{"compound": "amorphous InGaZnO_x (In/Ga/Zn molar ratio 1/2/1)", "system": "Ga atom (bonded to 4 O; 3.50 Å from the defect) at an O vacancy holding one H (charge -1; as H on metal; the missing O was bonded to 1 In, 1 Ga and 1 Zn; nearest metals In at 1.6 Å, Zn at 1.9 Å, Ga at 2.1 Å, Ga at 3.1 Å and Ga at 3.3 Å)", "method": "LAK on r2SCAN geometries", "remark": "such values missed their lab check; a learned potential made the glass; it may ionize in a larger cell; metals trap two of the electrons, and in HSE06 such forms are almost never as stable as charge +1; includes a lasting rearrangement of the glass; the sign means little, as η is near 1", "C_Q(⁷¹Ga) [MHz]": 13.5}
{"compound": "amorphous InGaZnO_x (In/Ga/Zn molar ratio 3/2/1)", "system": "Ga atom (with a share of the trapped electrons; neighbours O at 1.84, 1.93 and 2.01 Å; nearest metal Zn at 2.39 Å; 1.67 Å from the defect) at an O vacancy with one H 3.5 Å away (charge -1; as H on metal; the missing O was bonded to 1 Ga and 3 Zn; the metals nearest to the vacant site are Zn at 1.5 Å, Ga at 1.7 Å, Zn at 2.0 Å, In at 3.3 Å and Ga at 3.5 Å)", "method": "LAK on r2SCAN geometries", "remark": "such values missed their lab check; a learned potential made the glass; metals trap two of the electrons, and in HSE06 such forms are almost never as stable as charge +1", "C_Q(⁷¹Ga) [MHz]": -31.2, "quadrupolar asymmetry": 0.84}
{"compound": "amorphous InGaZnO_x (In/Ga/Zn molar ratio 5/1/3)", "system": "Ga atom (bonded to 4 O; to 6 O without the defect; 3.17 Å from the defect) at interstitial H (charge -1; as H on metal; nearest metals Zn at 1.7 Å, Zn at 1.9 Å, In at 2.3 Å, Ga at 2.4 Å and Zn at 3.1 Å)", "method": "LAK on r2SCAN geometries", "remark": "such values missed their lab check; a learned potential made the glass; usually not the lowest form at this charge", "C_Q(⁷¹Ga) [MHz]": 27.5}
{"compound": "amorphous oxide of In and Ga in the atomic ratio 1:1", "system": "Ga atom (bonded to 5 O; 2.92 Å from the defect) at interstitial H (charge -1; as H on metal; nearest metals In at 1.8 Å, Ga at 2.9 Å, Ga at 3.0 Å, Ga at 3.2 Å and Ga at 3.3 Å)", "method": "HSE06 on r2SCAN geometries", "remark": "such values missed their lab check; a learned potential made the glass; usually not the lowest form at this charge", "C_Q(⁷¹Ga) [MHz]": 17.8}
{"compound": "amorphous oxide of Ga and Zn in the atomic ratio 1:1", "system": "Ga atom (bonded to 4 O at 1.83 to 1.92 Å), pristine, quenched model 4", "method": "r2SCAN", "remark": "such values missed their lab check; a learned potential made the glass", "C_Q(⁷¹Ga) [MHz]": 13.2, "quadrupolar asymmetry": 0.85}
{"compound": "amorphous In-Ga-Zn oxide (In:Ga:Zn = 1:4:1)", "system": "Ga atom (bonded to 5 O; to 4 O without the defect; 3.15 Å from the defect) at an O vacancy holding one H (charge -1; as H on metal; the missing O was bonded to 1 In and 3 Ga; nearest metals Ga at 1.8 Å, Ga at 2.0 Å, In at 2.5 Å, Ga at 2.5 Å and Ga at 3.1 Å)", "method": "LAK on r2SCAN geometries", "remark": "such values missed their lab check; a learned potential made the glass; metals trap two of the electrons, and in HSE06 such forms are almost never as stable as charge +1", "C_Q(⁷¹Ga) [MHz]": 12.1}
{"compound": "amorphous Ga₂O₃ (a-Ga₂O₃)", "system": "Ga atom (bonded to 4 O; 3.56 Å from the defect) at an O vacancy holding two H (charge +2; as one H on metal and a hydroxyl; the missing O was bonded to 3 Ga; nearest metals Ga at 1.8 Å, Ga at 1.9 Å, Ga at 2.3 Å, Ga at 3.0 Å and Ga at 3.7 Å)", "method": "r2SCAN", "remark": "such values missed their lab check; a learned potential made the glass", "C_Q(⁷¹Ga) [MHz]": 36.7, "quadrupolar asymmetry": 0.51}
{"compound": "amorphous oxide of Ga and Zn in the atomic ratio 5:1", "system": "Ga atom (bonded to 5 O; 3.26 Å from the defect) at interstitial H (charge -1; as H on metal; nearest metals Ga at 1.7 Å, Ga at 1.9 Å, Ga at 2.7 Å, Ga at 3.3 Å and Ga at 3.4 Å)", "method": "HSE06 on r2SCAN geometries", "remark": "such values missed their lab check; a learned potential made the glass; usually not the lowest form at this charge", "C_Q(⁷¹Ga) [MHz]": -9.2}
{"compound": "amorphous In-Ga oxide (In:Ga = 1:5)", "system": "Ga atom (bonded to 4 O at 1.80 to 1.88 Å) (the higher in coupling of 2 such), defect-free, quenched sample 4", "method": "r2SCAN", "remark": "such values missed their lab check; a learned potential made the glass", "C_Q(⁷¹Ga) [MHz]": 25.0, "quadrupolar asymmetry": 0.35}
{"compound": "amorphous oxide of Ga and Zn in the atomic ratio 2:1", "system": "Ga atom (bonded to 4 O at 1.82 to 1.92 Å) (the higher in coupling of 2 such), pristine, quenched model 7", "method": "HSE06 on r2SCAN geometries", "remark": "such values missed their lab check; a learned potential made the glass", "C_Q(⁷¹Ga) [MHz]": -10.9}
{"compound": "amorphous InGaZnO_x (In/Ga/Zn molar ratio 1/3/2)", "system": "Ga atom (bonded to 4 O; 3.53 Å from the defect) at an O vacancy with one H 2.2 Å away (charge -1; as H on metal; the missing O was bonded to 3 Ga; the metals nearest to the vacant site are Ga at 1.6 Å, Ga at 1.6 Å, Ga at 2.5 Å, Ga at 3.2 Å and Ga at 3.3 Å)", "method": "r2SCAN", "remark": "such values missed their lab check; a learned potential made the glass; metals trap two of the electrons, and in HSE06 such forms are almost never as stable as charge +1", "C_Q(⁷¹Ga) [MHz]": 17.2, "quadrupolar asymmetry": 0.61}
{"compound": "amorphous oxide of In and Ga in the atomic ratio 1:2", "system": "Ga atom (neighbours O at 1.85, 1.90, 2.04, 2.30 and 2.32 Å; H at 1.62 Å; nearest metal In at 2.96 Å; 1.62 Å from the defect) at interstitial H (charge -1; as H on metal; nearest metals Ga at 1.6 Å, In at 2.1 Å, Ga at 2.8 Å, Ga at 2.8 Å and Ga at 2.8 Å)", "method": "LAK on r2SCAN geometries", "remark": "such values missed their lab check; a learned potential made the glass; usually not the lowest form at this charge", "C_Q(⁷¹Ga) [MHz]": -32.5, "quadrupolar asymmetry": 0.66}
{"compound": "amorphous In-Ga-Zn oxide (In:Ga:Zn = 2:1:3)", "system": "Ga atom (bonded to 4 O; 2.96 Å from the defect) at interstitial H (charge -1; as H on metal; nearest metals Zn at 1.6 Å, Zn at 1.7 Å, Zn at 2.8 Å, Zn at 2.8 Å and Ga at 3.0 Å)", "method": "LAK on r2SCAN geometries", "remark": "such values missed their lab check; a learned potential made the glass; usually not the lowest form at this charge", "C_Q(⁷¹Ga) [MHz]": 18.5}
{"compound": "amorphous oxide of Ga and Zn in the atomic ratio 1:5", "system": "Ga atom (bonded to 4 O; 3.35 Å from the defect) at interstitial H (charge -1; as H on metal; nearest metals Zn at 1.6 Å, Zn at 1.7 Å, Ga at 3.3 Å, Zn at 3.4 Å and Zn at 3.5 Å)", "method": "r2SCAN", "remark": "such values missed their lab check; a learned potential made the glass; usually not the lowest form at this charge; includes a lasting rearrangement of the glass", "C_Q(⁷¹Ga) [MHz]": 6.8, "quadrupolar asymmetry": 0.18}
{"compound": "amorphous oxide of In and Ga in the atomic ratio 2:1", "system": "Ga atom (bonded to 5 O; 3.71 Å from the defect) at an O vacancy holding one H (charge +1; as H on metal; the missing O was bonded to 2 In and 2 Ga; nearest metals Ga at 2.0 Å, In at 2.0 Å, In at 2.2 Å, Ga at 2.5 Å and Ga at 3.7 Å)", "method": "LAK on r2SCAN geometries", "remark": "such values missed their lab check; a learned potential made the glass", "C_Q(⁷¹Ga) [MHz]": 11.7}
{"compound": "amorphous InGaZnO_x (In/Ga/Zn molar ratio 2/3/1)", "system": "Ga atom (bonded to 5 O; 3.78 Å from the defect) at interstitial H (charge -1; as H on metal; nearest metals Zn at 1.7 Å, Zn at 2.0 Å, In at 2.4 Å, In at 2.8 Å and Ga at 3.6 Å)", "method": "HSE06 on r2SCAN geometries", "remark": "such values missed their lab check; a learned potential made the glass; usually not the lowest form at this charge; includes a lasting rearrangement of the glass", "C_Q(⁷¹Ga) [MHz]": -13.1}
{"compound": "amorphous InGaZnO_x (In/Ga/Zn molar ratio 1/3/6)", "system": "Ga atom (with a share of the trapped electrons; neighbours O at 1.86, 1.90, 1.99 and 2.11 Å; nearest metal In at 2.65 Å; 3.57 Å from the defect) at interstitial H (charge -1; as a hydroxyl; nearest metals Zn at 2.6 Å, Zn at 2.6 Å, Zn at 2.6 Å, Ga at 2.7 Å and Zn at 2.7 Å)", "method": "HSE06 on r2SCAN geometries", "remark": "such values missed their lab check; a learned potential made the glass; metals trap two of the electrons, and in HSE06 such forms are almost never as stable as charge +1; includes a lasting rearrangement of the glass", "C_Q(⁷¹Ga) [MHz]": 10.6, "quadrupolar asymmetry": 0.66}
{"compound": "amorphous InGaZnO_x (In/Ga/Zn molar ratio 3/1/1)", "system": "Ga atom (bonded to 4 O at 1.82 to 1.86 Å), pristine, quenched model 6", "method": "HSE06 on r2SCAN geometries", "remark": "such values missed their lab check; a learned potential made the glass", "C_Q(⁷¹Ga) [MHz]": 19.1}
{"compound": "amorphous oxide of Ga and Zn in the atomic ratio 1:2", "system": "Ga atom (bonded to 4 O at 1.83 to 1.93 Å), pristine, quenched model 7", "method": "r2SCAN", "remark": "such values missed their lab check; a learned potential made the glass", "C_Q(⁷¹Ga) [MHz]": 11.6, "quadrupolar asymmetry": 0.55}
{"compound": "amorphous InGaZnO_x (In/Ga/Zn molar ratio 2/1/1)", "system": "Ga atom (with a share of the trapped electrons; neighbours O at 1.86, 1.88 and 2.03 Å; nearest metal Ga at 2.48 Å; 1.64 Å from the defect) at an O vacancy holding one H (charge -1; as H on metal; the missing O was bonded to 1 In, 2 Ga and 1 Zn; nearest metals Ga at 1.6 Å, Ga at 1.6 Å, Zn at 2.1 Å, In at 2.1 Å and In at 3.7 Å)", "method": "r2SCAN", "remark": "such values missed their lab check; a learned potential made the glass; it may ionize in a larger cell; metals trap two of the electrons, and in HSE06 such forms are almost never as stable as charge +1", "C_Q(⁷¹Ga) [MHz]": -22.6, "quadrupolar asymmetry": 0.76}